Calculations on CrRuAs2 (Pmc21) with DFT-PBEsol yield a volume of 14.8 Å³ per atom.
With revPBE, we obtain for an isolated sheet of BiSbSe3 (in-plane strain: +4.8%, biaxial) (remark: doubtful: it includes the strain energy of another functional's geometry) an elastic strain energy of -2.346 meV atom⁻¹.
Calculations on MnPdPtNi9 (P4mm) with MACE-MPA-0 (machine-learned potential) yield a ΔHf of -0.04 eV per atom.
With rigid-ion Morse (force field), we obtain for MgZnO2 (Imma) a volume of 9.3 Å³ per atom.